DFT results

At the revPBE+D3 level, a sheet of PbI2 (two layers, parallel, I over I) shows an electron affinity of 3.69 eV.